Calculated properties

Co(tmeda)Cl adsorbed on Co/Si-terminated CoSi2(110), tmeda: tetramethylethylenediamine
functional: rev-vdW-DF2
remark: some starts fell apart, so it may be short-lived
smallest bond length between Co of the adsorbate and Si of the surface: 2.23 Å
d_min(Co_ads-Co_surf): 2.52 Å
smallest bond length between Cl of the adsorbate and Co of the surface: 2.27 Å
longest cobalt-nitrogen bond length in the adsorbate: 2.20 Å
longest carbon-nitrogen bond length in the adsorbate: 1.49 Å
adsorbate C–C bond length: 1.51 Å